First-principles data

formula  system  theory  remark  result
SiHN(C(CH3)(NCH(CH3)2))(CH(CH3)2)* → iPr-amd* + SiH* on the Ni-terminated δ-Ni2Si(100) surface (axes b < a < c)  iPr-amd: N,N'-diisopropylacetamidinate  harmonic transition-state theory on RPBE//rev-vdW-DF2  -  log10 of the forward rate constant in s⁻¹ (200 °C) 1.8; log10 of the forward rate constant in s⁻¹ (300 °C) 3.7; log10 of the forward rate constant in s⁻¹ (400 °C) 5.1; log10 of the backward rate constant in s⁻¹ (300 °C, per site at unit coverages) 4.2
the reaction Ti(N(CH3)2)2Cl2* + Al(CH3)3* → Ti(N(CH3)2)2Cl* + Al(CH3)3Cl* on Al-terminated Al3Ti(110)  -  harmonic transition-state theory on r2SCAN+rVV10//rev-vdW-DF2  the same calculation in rev-vdW-DF2 missed its lab check on barriers; may include the slab's own magnetism; only an estimate, as no saddle converged  log10 of the forward rate constant in s⁻¹ (200 °C, per site at unit coverages) 6.4; log10 of the forward rate constant in s⁻¹ (300 °C, per site at unit coverages) 8.2; log10 of the forward rate constant in s⁻¹ (400 °C, per site at unit coverages) 9.4; log10 of the backward rate constant in s⁻¹ (300 °C, per site at unit coverages) 10.1
the reaction chain-C6* → CCCC* + C2* on Ru(0001)  chain-C6: a chain of bare carbon atoms  harmonic transition-state theory on optB88-vdW//rev-vdW-DF2  the same calculation in rev-vdW-DF2 missed its lab check on barriers  log10 of the forward rate constant in s⁻¹ (200 °C) -1.7; log10 of the forward rate constant in s⁻¹ (300 °C) 0.8; log10 of the forward rate constant in s⁻¹ (400 °C) 2.5; log10 of the backward rate constant in s⁻¹ (300 °C, per site at unit coverages) 1.4
elementary step NH2* + O* ⟶ NH* + OH* on Al-terminated γ-phase TiAl(110)  -  harmonic transition-state theory on rev-vdW-DF2  this method missed its lab check on barriers; the saddle has no imaginary mode on a rigid slab; a lower minimum lies just before the saddle  log10 of the forward rate constant in s⁻¹ (200 °C, per site at unit coverages) 2.6; log10 of the forward rate constant in s⁻¹ (300 °C, per site at unit coverages) 4.4; log10 of the forward rate constant in s⁻¹ (400 °C, per site at unit coverages) 5.6
reaction RhO(MeCp)* → RhO* + (MeCp)* on Rh(111)  -  harmonic transition-state theory on rev-vdW-DF2  this method missed its lab check on barriers; close to its periodic image, so may depend on the cell's size; DFT didn't follow the whole path  log10 of the forward rate constant in s⁻¹ (200 °C) 5.0; log10 of the forward rate constant in s⁻¹ (300 °C) 6.1; log10 of the forward rate constant in s⁻¹ (400 °C) 7.0; log10 of the backward rate constant in s⁻¹ (300 °C, per site at unit coverages) 8.0
surface reaction Al(CH3)3I_ads → Al(CH3)2I_ads + CH3_ads on Al3Ta(110), Al termination  -  harmonic transition-state theory on r2SCAN+rVV10//rev-vdW-DF2  the same calculation in rev-vdW-DF2 missed its lab check on barriers; only an estimate, as no saddle converged  log10 of the forward rate constant in s⁻¹ (200 °C) 7.1; log10 of the forward rate constant in s⁻¹ (300 °C) 8.1; log10 of the forward rate constant in s⁻¹ (400 °C) 8.8; log10 of the backward rate constant in s⁻¹ (300 °C, per site at unit coverages) 2.4
CH3CH2CH3* → CH3CHCH3* + H* on the Si-terminated tetragonal WSi2(112) surface  -  harmonic transition-state theory on r2SCAN+rVV10//rev-vdW-DF2  the same calculation in rev-vdW-DF2 missed its lab check on barriers  log10 of the forward rate constant in s⁻¹ (200 °C) -0.5; log10 of the forward rate constant in s⁻¹ (300 °C) 1.6; log10 of the forward rate constant in s⁻¹ (400 °C) 3.1; log10 of the backward rate constant in s⁻¹ (300 °C, per site at unit coverages) -6.9; log10 of the reaction probability per collision from the gas (300 °C) -10.8
reaction cyclo[CH2CH2CH2CH2CH2]* → cyclo[CH2CH2CH2CH2CH]* + H* on Al-terminated RuAl(100)  -  harmonic transition-state theory on optB88-vdW//rev-vdW-DF2  the same calculation in rev-vdW-DF2 missed its lab check on barriers  log10 of the forward rate constant in s⁻¹ (200 °C) -0.9; log10 of the forward rate constant in s⁻¹ (300 °C) 1.3; log10 of the forward rate constant in s⁻¹ (400 °C) 2.8; log10 of the backward rate constant in s⁻¹ (300 °C, per site at unit coverages) 0.8; log10 of the reaction probability per collision from the gas (300 °C) -10.3
the reaction TiCpCl* → Ti(Cp)* + Cl* on Si-terminated C49-TiSi2(021) (axes a < c < b)  -  harmonic transition-state theory on RPBE//rev-vdW-DF2  the surface itself rearranges; the saddle has no imaginary mode on a rigid slab; the barrier may be far too high, as the path may not begin at the reactant's lowest pose  log10 of the forward rate constant in s⁻¹ (200 °C) 7.8; log10 of the forward rate constant in s⁻¹ (300 °C) 8.7; log10 of the forward rate constant in s⁻¹ (400 °C) 9.3
the reaction Ir(MeCp)* → Ir* + (MeCp)* on Ir(211)  -  harmonic transition-state theory on optB88-vdW//rev-vdW-DF2  the same calculation in rev-vdW-DF2 missed its lab check on barriers; DFT didn't follow the whole path; the saddle is mainly another motion than the bond's breaking  log10 of the forward rate constant in s⁻¹ (200 °C) -0.2; log10 of the forward rate constant in s⁻¹ (300 °C) 2.1; log10 of the forward rate constant in s⁻¹ (400 °C) 3.8; log10 of the backward rate constant in s⁻¹ (300 °C, per site at unit coverages) 3.2
CH2NH* → CHNH* + H* on the Mo/N-terminated β-Mo2N(001) surface  -  harmonic transition-state theory on rev-vdW-DF2  this method missed its lab check on barriers  log10 of the forward rate constant in s⁻¹ (200 °C) 9.7; log10 of the forward rate constant in s⁻¹ (300 °C) 10.3; log10 of the forward rate constant in s⁻¹ (400 °C) 10.8; log10 of the backward rate constant in s⁻¹ (300 °C, per site at unit coverages) 8.5; log10 of the reaction probability per collision from the gas (300 °C) 0.0
dissociation of adsorbed CHCHN into adsorbed CCHN and H on the Al/Ni-terminated NiAl(110) surface  -  harmonic transition-state theory on rev-vdW-DF2  this method missed its lab check on barriers  log10 of the forward rate constant in s⁻¹ (200 °C) 3.6; log10 of the forward rate constant in s⁻¹ (300 °C) 5.3; log10 of the forward rate constant in s⁻¹ (400 °C) 6.5; log10 of the backward rate constant in s⁻¹ (300 °C, per site at unit coverages) 8.6
reaction Al(EtCp)I2* → Al(EtCp)I* + I* on Al/Co-terminated CoAl(110)  -  harmonic transition-state theory on rev-vdW-DF2  this method missed its lab check on barriers; a bond is so stretched that an adsorbate may be little more than its pieces; the barrier may be far too high, as the path may not begin at the reactant's lowest pose  log10 of the forward rate constant in s⁻¹ (200 °C) 6.2; log10 of the forward rate constant in s⁻¹ (300 °C) 7.3; log10 of the forward rate constant in s⁻¹ (400 °C) 8.1
H atom transfer from adsorbed Si3H8 to the Si-terminated Mo3Si(110) surface, leaving SiH3SiHSiH3*  -  harmonic transition-state theory on rev-vdW-DF2  this method missed its lab check on barriers; it probably has a faster way to split  log10 of the forward rate constant in s⁻¹ (200 °C) 9.0; log10 of the forward rate constant in s⁻¹ (300 °C) 9.8; log10 of the forward rate constant in s⁻¹ (400 °C) 10.3; log10 of the reaction probability per collision from the gas (300 °C) 0.0
CH3CH2CH2* → CH3CHCH2* + H* on Cu(111)  -  harmonic transition-state theory on RPBE//rev-vdW-DF2  -  log10 of the forward rate constant in s⁻¹ (200 °C) 4.8; log10 of the forward rate constant in s⁻¹ (300 °C) 6.2; log10 of the forward rate constant in s⁻¹ (400 °C) 7.1; log10 of the backward rate constant in s⁻¹ (300 °C, per site at unit coverages) 6.8
CH3* → CH2* + H* on Ni(111)  -  harmonic transition-state theory on r2SCAN+rVV10//rev-vdW-DF2  the same calculation in rev-vdW-DF2 missed its lab check on barriers  log10 of the forward rate constant in s⁻¹ (200 °C) 6.5; log10 of the forward rate constant in s⁻¹ (300 °C) 7.7; log10 of the forward rate constant in s⁻¹ (400 °C) 8.6; log10 of the backward rate constant in s⁻¹ (300 °C, per site at unit coverages) 8.1
surface reaction RhCl(PF3)2(ads) + SiH3(ads) → Rh(PF3)2(ads) + SiH3Cl(ads) on the Si-terminated (011) surface of MnP-type RhSi (lattice parameters b < a < c)  -  harmonic transition-state theory on r2SCAN+rVV10//rev-vdW-DF2  the same calculation in rev-vdW-DF2 missed its lab check on barriers  log10 of the forward rate constant in s⁻¹ (200 °C, per site at unit coverages) 1.6; log10 of the forward rate constant in s⁻¹ (300 °C, per site at unit coverages) 3.6; log10 of the forward rate constant in s⁻¹ (400 °C, per site at unit coverages) 5.0; log10 of the backward rate constant in s⁻¹ (300 °C, per site at unit coverages) 9.1
reaction Mo(N(CH3)2)4* + H* → Mo(N(CH3)2)3* + HN(CH3)2* on Si-terminated tetragonal MoSi2(112)  -  harmonic transition-state theory on rev-vdW-DF2  this method missed its lab check on barriers; the path may rise further; only an estimate, as no saddle converged  log10 of the forward rate constant in s⁻¹ (200 °C, per site at unit coverages) 2.8; log10 of the forward rate constant in s⁻¹ (300 °C, per site at unit coverages) 4.2; log10 of the forward rate constant in s⁻¹ (400 °C, per site at unit coverages) 5.1; log10 of the backward rate constant in s⁻¹ (300 °C, per site at unit coverages) -22.1
step in which adsorbed Mo(CH3)F5 and adsorbed H react to give adsorbed MoF5 and adsorbed CH4 on Mo(111)  -  harmonic transition-state theory on optB88-vdW//rev-vdW-DF2  the same calculation in rev-vdW-DF2 missed its lab check on barriers; a much lower path may exist; further bonds break past the saddle  log10 of the forward rate constant in s⁻¹ (200 °C, per site at unit coverages) 0.4; log10 of the forward rate constant in s⁻¹ (300 °C, per site at unit coverages) 2.6; log10 of the forward rate constant in s⁻¹ (400 °C, per site at unit coverages) 4.1; log10 of the backward rate constant in s⁻¹ (300 °C, per site at unit coverages) -3.8
HCl* + O* -> OH* + Cl* step on the W(110) slab  -  harmonic transition-state theory on optB88-vdW//rev-vdW-DF2  the same calculation in rev-vdW-DF2 missed its lab check on barriers; no saddle, as the path falls straight to the products  log10 of the forward rate constant in s⁻¹ (200 °C, per site at unit coverages) 13.0; log10 of the forward rate constant in s⁻¹ (300 °C, per site at unit coverages) 12.9; log10 of the forward rate constant in s⁻¹ (400 °C, per site at unit coverages) 12.6; log10 of the backward rate constant in s⁻¹ (300 °C, per site at unit coverages) 5.9
reaction Ti(N(CH3)2)2(NH3)* → Ti(N(CH3)2)2* + NH3* on N/Ti-terminated TiN(100)  -  harmonic transition-state theory on RPBE//rev-vdW-DF2  -  log10 of the forward rate constant in s⁻¹ (200 °C) 6.4; log10 of the forward rate constant in s⁻¹ (300 °C) 7.5; log10 of the forward rate constant in s⁻¹ (400 °C) 8.3; log10 of the backward rate constant in s⁻¹ (300 °C, per site at unit coverages) 6.7
N(CH3)3* → CH3N(CH2)CH3* + H* on Pt(111)  -  harmonic transition-state theory on RPBE//rev-vdW-DF2  -  log10 of the forward rate constant in s⁻¹ (200 °C) 11.1; log10 of the forward rate constant in s⁻¹ (300 °C) 11.8; log10 of the forward rate constant in s⁻¹ (400 °C) 12.3; log10 of the backward rate constant in s⁻¹ (300 °C, per site at unit coverages) 11.1; log10 of the reaction probability per collision from the gas (300 °C) -4.6
the reaction PH3* → PH2* + H* on Co/Si-terminated CoSi(100)  -  harmonic transition-state theory on optB88-vdW//rev-vdW-DF2  the same calculation in rev-vdW-DF2 missed its lab check on barriers; the saddle is mainly another motion than the bond's breaking  log10 of the forward rate constant in s⁻¹ (200 °C) 3.8; log10 of the forward rate constant in s⁻¹ (300 °C) 5.4; log10 of the forward rate constant in s⁻¹ (400 °C) 6.4; log10 of the backward rate constant in s⁻¹ (300 °C, per site at unit coverages) 7.5; log10 of the reaction probability per collision from the gas (300 °C) 0.0
Ir(CH2CHCH2)* + H* → Ir* + CH3CHCH2* on IrAl(110) (mixed Al/Ir termination)  -  harmonic transition-state theory on RPBE//rev-vdW-DF2  a much lower path may exist  log10 of the forward rate constant in s⁻¹ (200 °C, per site at unit coverages) -5.1; log10 of the forward rate constant in s⁻¹ (300 °C, per site at unit coverages) -2.1; log10 of the forward rate constant in s⁻¹ (400 °C, per site at unit coverages) 0.0; log10 of the backward rate constant in s⁻¹ (300 °C, per site at unit coverages) 7.4